{"formula": "WSiN2", "sg": "P3m1", "case": "on the lattice of WAlN2", "xc": "r²SCAN", "mean distance to the nearest neighbour [Å]": 1.846, "mean distance from the Si site to its 4 nearest neighbours [Å]": 1.777}